Simulation summary

1. NaSbTe2(11-20) [P3m1, no. 156], 13.0 Å film: r2SCAN meta-GGA (remark: doubtful: the cells may differ in a second way, such as a distortion that only some of them made, so their differences needn't come from the stated change) electron affinity 4.37 eV
2. tetragonal scheelite BiVO4(001) [I41/a, no. 88], 5.8 Å film: r2SCAN meta-GGA electron affinity 4.62 eV
3. InCu3O2(0001) [R-3m, no. 166], 9.7 Å film: PBE+U electron affinity 4.29 eV
4. SnPtSeS3, sheet: HSE06 hybrid DFT (remark: doubtful) electron affinity 4.46 eV
5. TiO2-II(010) [Pbcn, no. 60], 5.5 Å film: DFT (PBE) electron affinity 4.59 eV [experimental value: TiO2 (phase not stated): electron affinity 3.9 eV]
6. SnSi2Ge3(100) [I-4m2, no. 119], 6.1 Å film, hydrogen-capped: DFT-LDA electron affinity 3.30 eV
7. cubic CsO4Cl(110), 8.6 Å film: PBE+D3(BJ) (remark: doubtful: the cell's symmetry or starting geometry may have kept it from a lower structure) electron affinity 1.66 eV
8. stibnite Sb2S3 [Pnma], sheet, 2 layers: DFT-LDA electron affinity 4.40 eV